Calculated properties

trigonal In4NSb3 (P3m1) / M06-SX / calculated band-gap energy 0.00 eV
tetragonal Fe3Au2 (P4/mmm) / rev-vdW-DF2 / density of states within about 0.2 eV of the Fermi energy 1.036 states/eV per atom / electron spin polarization in an energy window around EF -58.12 % / largest on-site spin moment 2.802 Bohr magnetons
tetragonal Hf2ZrSiSe8 (P-42m) / GAM / median energy of optical excitations 2.535 eV
tetragonal Ta2Mn3Al (P4/mmm) / PET-OMat-S (machine-learned potential) / ΔHf -0.27 eV/atom
CrPd2Rh (P4/mmm), on the lattice of CrNi2Rh / TM / density of states within about 0.2 eV of the Fermi energy 1.072 states/eV per atom / mean Fermi velocity ⟨vF⟩ 3.359 10⁵ m/s / electron spin polarization in an energy window around EF 40.94 % / largest on-site spin moment 2.142 Bohr magnetons
tetragonal KCoC4O4 (I-4) / DFT (r2SCAN) (remark: doubtful) / electron band mass 3.72 m0
trigonal NiGeS3 (P-31m), on the lattice of SnGeS3 / PBEsol+DMFT / calculated band-gap energy 0.00 eV
monoclinic C10H10F6IN2P (C2/m) / rVV10 / ΔHf -0.71 eV/atom
HT-TiPtGe (Pnma) / rVV10 / calculated band-gap energy 0.00 eV
triclinic In5AlAs2P4 (P1), +0.5% biaxial strain in the (010) plane / DFT (PBEsol) / electron band mass 0.05 m0
tetragonal OsO4 (I-42m) / LDA+U / GH 13.96 GPa / Young's modulus (Voigt–Reuss–Hill average) 34.88 GPa / C11 40.76 GPa / C12 6.01 GPa / C13 18.51 GPa
monoclinic C10H24N2NiO6 (C2) / rVV10 / calculated band-gap energy 1.78 eV
orthorhombic CaMg2CdSe4 (Fmmm) / hybrid DFT (HSE06) / ΔHf -1.36 eV/atom
tetragonal Mn2CoPtNi2 (P4mm) / DFT (LDA) (remark: without LO-TO splitting) / top zone-centre optical mode 282 1/cm
PdNb2S6 (C2/m), +1.2% biaxial strain in the (010) plane / r²SCAN+D3(BJ) / unit-cell edge length a 11.95 Å / unit-cell edge length b 3.267 Å / cell parameter along the c axis 10.06 Å / crystal density 4.545 g/cm3 / average nearest-neighbor distance ⟨dNN⟩ 2.405 Å / minimum first-shell coordination distance d_min of Pd 2.336 Å
cubic In4Sn4SbP3 (P-43m) / DFT (PBEsol) / cell volume per atom 27.6 A^3/atom